{"compound": "reaction Ru(cyclo[CH2CHCHCHCHCH])* → Ru* + cyclo[CH2CHCHCHCHCH]* on Ru(0001) precovered with 9.8 O per nm²", "system": "1.02 nm² cell", "method": "optB88-vdW//rev-vdW-DF2", "remark": "the same calculation in rev-vdW-DF2 missed its lab check on clean surfaces' barriers; the layer rearranges into a higher form than its reference, and a lower one may exist; an adsorbed state may be short-lived; the barrier may be too high, as the path starts above the reactants' lowest state; DFT didn't follow the whole path", "reverse barrier referenced to the products adsorbed separately [eV]": 1.88}
{"compound": "SiO2(101) (α-cristobalite, 4.9 single silanols/nm²)", "system": "reaction O-SiH2I* + H → O-SiH2* + HI (ligand's removal by a hydrogen atom; following O-H* + SiH2I2 → O-SiH2I* + HI; the grafted Si is bonded to one O of the surface), 1.63 nm² cell", "method": "RPBE//r²SCAN+rVV10", "remark": "not checked against measurements; no saddle was found", "intrinsic activation energy (adsorbed state to transition state) [eV]": -0.05, "effective barrier with desorption included (largest climb from any state to a later one along the reaction path) [eV]": 0.08}
{"compound": "aqueous Si–N cleavage of the Si(NH2)3-NH2 cluster model of SiN_x with water as the reactant and H3PO4 as the promoter", "system": "3 further explicit waters, etchant at 1 mol/L, associative path", "method": "r²SCAN-D4/SMD//B3LYP-D4", "remark": "this method missed its lab check", "complexation free energy at 25 °C (reactant complex minus separated reactants) [kJ/mol]": -30.2, "G(TS1) − G(separated reactants) for Si–O formation at 25 °C [kJ/mol]": 5.9, "relative Gibbs energy of intermediate 1 (adduct, 25 °C, separated reactants = 0) [kJ/mol]": -35.6, "G_rel of the 2nd TS (H transfer, 25 °C, reference: reactants at infinite separation) [kJ/mol]": -21.3, "G_rel of intermediate 2 (adduct, 25 °C, reference: reactants at infinite separation) [kJ/mol]": -24.0, "Gibbs free energy of the third intermediate (adduct) relative to the separated reactants at 25 °C [kJ/mol]": -84.0}
{"compound": "polar orthorhombic (Pca21) ZrO2 with Sc on 6.25% of the cation sites and compensating vacancies on 1.56% of the O sites", "system": "stress-free, one quasi-random Zr30Sc2O63 cell, uniform polarization reversal through the tetragonal structure", "method": "DFT (r2SCAN)", "remark": "not checked against measurements", "barrier height for polarization switching [meV per formula unit]": 30.2, "energy of the polarization-reversed state with respect to the starting state, for a fixed dopant arrangement [meV per formula unit]": 4.5, "half of the polarisation reversal 2P_s along the c-axis [μC cm⁻²]": 47.8}
{"compound": "the gas-phase dissociation CHF2OCH3 → CH3OCF2 + H", "system": "parent molecule: difluoromethyl methyl ether", "method": "ωB97M-V//ωB97X-D3(BJ)", "remark": "not checked against measurements", "bond strength (BDE, 0 K) [eV]": 4.40}
{"compound": "Cl substituting for Ni at the Σ3 (112)[1-10] symmetric tilt grain boundary in CsCl-type NiAl", "system": "4.98 solute atoms per nm²", "method": "DFT (r2SCAN)", "shortest Cl-Ni contact [Å]": 2.33, "shortest Cl-Al contact [Å]": 2.37, "chlorine solute charge by Bader partitioning [e]": -1.17, "segregation-induced normal expansion of the grain boundary, relative to the undecorated boundary [Å]": 0.41}
{"compound": "CoO + F⁺ + 2e⁻ channel in the electron ionization of gas-phase CoOF", "method": "B2GP-PLYP-D3(BJ)//ωB97X-D3(BJ)", "remark": "not checked against measurements; spin-contaminated", "reaction threshold energy from thermochemistry at 0 K [eV]": 23.06}
{"compound": "cubic diamond (C)", "system": "B_C, neutral, 1 unpaired electron, 1e20 defects/cm³", "method": "PBEsol (partly with r²SCAN force constants) + T-matrix and Boltzmann transport", "remark": "the same calculation in r2SCAN missed its lab check; leaves out scattering by the defect's spin or reorientation; the change in the bonds probably reaches beyond the atoms calculated; rough, as its electronic state depends on the k-points; the force constants are rough; sensitive to a small gap between the defect's levels", "decrease in the lattice contribution to the thermal conductivity at 300 K [%]": 46, "thermal resistivity increment ΔW (300 K) [m K/kW]": 0.36}
{"compound": "isolated slab with 2 metal-atom layers built from bulk ferroelectric Pca21 HfO2 in the (010) orientation", "system": "polar axis c, with 2 H2O taken up on each face per 26 Å² cell", "method": "HSE06 on r²SCAN+rVV10 geometries", "remark": "not checked against measurements", "E_form from bulk monoclinic P21/c and free molecular H2O at 0 K [meV per cation]": 50.2, "energy of the parent bulk crystal relative to the bulk monoclinic (P21/c) phase [meV per cation]": 72.4}
{"compound": "a-Ga-Zn-O (cation ratio Ga:Zn = 1:5)", "system": "H atom (neighbours Zn at 1.73 Å (which has 4 O), Zn at 1.80 Å (4 O); nearest O at 2.47 and 2.67 Å) at interstitial H (charge 0; as H on metal; nearest metals Zn at 1.7 Å, Zn at 1.8 Å, Zn at 3.0 Å, Zn at 3.2 Å and Zn at 3.3 Å)", "method": "DFT (r2SCAN)", "remark": "a learned potential made the glass; this form is never the stable one in HSE06", "one-third of the trace of the ¹H hyperfine tensor [MHz]": 581, "¹H hyperfine interaction along the principal axis of weakest coupling [MHz]": 580, "middle eigenvalue of the ¹H hyperfine matrix (ordered by magnitude) [MHz]": 581, "A_max(¹H) (hyperfine principal value of largest magnitude) [MHz]": 583}
{"compound": "the gas-phase reaction AlCl → Al + Cl", "method": "PBE0-D3(BJ)", "remark": "not checked against measurements", "enthalpy of bond dissociation at 298 K [kJ/mol]": 497.5, "ΔS_rxn at 298 K and 1 bar [J/(mol K)]": 102}
{"compound": "neutral Co atom interacting with a neutral Rb atom in vacuum", "system": "lowest electronic state found, spin-unrestricted", "method": "scalar-relativistic r²SCAN", "remark": "spin-contaminated, so the true ground state's may differ", "N_α − N_β at R = 0.6 Å": 0.00}
{"compound": "adsorbate-free In2O3(111) (bixbyite)", "system": "reaction InCl3(N2H4)* + N2H4(g) → InCl3(N2H4)2* at a top In atom (originally bonded to 5 O), 1.78 nm² cell", "method": "ωB97M-V//r²SCAN+rVV10", "remark": "not checked against measurements; a state may be metastable", "reaction energy of the ligand's uptake [eV]": -1.29}
{"compound": "InTe", "space_group": "Fm-3m, no. 225", "system": "r2SCAN structure", "method": "r²SCAN with spin–orbit coupling", "remark": "without dispersion, so weakly bound layers or chains may lie too far apart", "ρ₀λ product (constant mean free path approximation) [×10⁻¹⁶ Ω m²]": 12.2}
{"compound": "HBr adsorbed on bare GaAs(110)", "system": "coverage 0.74 per nm², intact", "method": "rev-vdW-DF2//r²SCAN+rVV10", "remark": "the same calculation in r2SCAN+rVV10 missed its lab check; at best metastable, as a reacted form is lower in r2SCAN+rVV10", "E_ads (negative for stable adsorption) [eV]": -0.31}
{"compound": "reaction Co(acac)2(g) + 2 SiH3CH3(g) → CoSi2(s) + 4 C2H2(g) + 4 CO(g) + 9 H2(g)", "system": "acac: acetylacetonate", "method": "ωB97M-V with measured sublimation enthalpies and rev-vdW-DF2's formation energy of the solid", "remark": "this method missed its lab check", "heat of reaction at 298 K (ΔH) [eV]": 12.88}
{"compound": "solid Zr(thd)3(NO3)", "system": "molecular crystal, space group P-1, 2 formula units per primitive cell, hypothetical packing copied from the Hf analogue, an ordered model of a disordered crystal", "method": "rev-vdW-DF2", "mean Zr–O bond distance [Å]": 2.204, "nearest O–H distance between neighboring molecules [Å]": 2.47, "nearest C–H distance between neighboring molecules [Å]": 2.81, "shortest intermolecular d(C···C) [Å]": 3.38, "nearest Zr–C distance between neighboring molecules [Å]": 4.31}
{"compound": "the gas-phase ion-pair formation e⁻ + Ni(CO)2(NH3) → Ni(CO)2⁻ + NH3⁺ + e⁻", "method": "B2GP-PLYP-D3(BJ)//ωB97X-D3(BJ)", "remark": "not checked against measurements; the double hybrid and the other functionals disagree; spin-contaminated", "reaction threshold energy from thermochemistry at 0 K [eV]": 12.57}
{"compound": "co-substituted antipolar Pbca-HfO2 with Nb at a cation fraction of 3.12% and N at an anion fraction of 1.56%", "system": "stress-free, one quasi-random Hf31NbO63N cell", "method": "r²SCAN+rVV10", "remark": "not checked against measurements", "computed band gap (counting any defect levels) [eV]": 3.68}
{"compound": "c-BN", "system": "H_i, charge -1", "method": "DFT (r2SCAN)", "remark": "such values missed their lab check", "initial-state ΔE_B(N 1s) w.r.t. perfect crystal (avg. of 3 atoms at r = 1.9 Å from defect center, lower-valued of 2 site types at this r) [eV]": -0.98, "mean N 1s BE shift vs. defect-free bulk in the initial-state approximation (3 atoms 1.9 Å from the defect centre, higher-valued of 2 groups at this distance) [eV]": -0.67, "N 1s initial-state CLS (binding-energy scale, perfect-crystal reference) of one atom at a distance of 3.2 Å from the defect centre [eV]": -1.94}
{"compound": "L10 PtZn", "space_group": "P4/mmm", "method": "rev-vdW-DF2", "remark": "not checked against measurements", "enthalpy of formation [eV atom⁻¹]": -0.56}
{"compound": "the gas-phase dissociative ionization e⁻ + TeCl(NHMe) → Te(NHMe) + Cl⁺ + 2 e⁻", "method": "ωB97M-V//ωB97X-D3(BJ)", "remark": "not checked against measurements", "reaction threshold energy from thermochemistry at 0 K [eV]": 15.75}
{"compound": "In2O3:Si (Ia-3, 6.25% of In sites, [Si] = 1.9×10²¹ cm⁻³)", "system": "periodic array of neutral dopants, site beside 6 O, at the undoped r2SCAN lattice, site symmetry -3, no spin-orbit coupling", "method": "HSE06 on r²SCAN geometries", "remark": "not checked against measurements; another form is close in energy, and other methods may prefer it", "computed average in-gap impurity band energy relative to the VBM [eV]": 0.06, "computed onset of the in-gap impurity band (VBM set to zero) [eV]": 0.00, "computed highest energy of the in-gap dopant band relative to the VB edge [eV]": 0.11, "electron occupancy of the impurity band in the bandgap [%]": 100, "weight of the in-gap impurity states on the Si site [%]": 0.0, "total projected weight of the in-gap impurity states on Si's neighbors [%]": 54}
{"compound": "one Pb atom on an ideal, vacancy-free GaS ML membrane (freestanding)", "method": "RPBE on r²SCAN+rVV10 geometries", "remark": "the same calculation in r2SCAN+rVV10 missed its lab check", "adsorption energy at the most stable site, relative to the isolated atom (positive = bound) [eV]": 0.32, "energy at the top of the pass-through barrier, relative to the atom far from the sheet [eV]": 2.82}